First-principles data

At the DFT-r2SCAN level, Cl4MgRb2 (I4/mmm, tetragonal) shows a volume of 29 Å³/atom.

According to DFT-r2SCAN, F5K3Zn (P4/mmm, tetragonal) has a volume of 16 Å³/atom.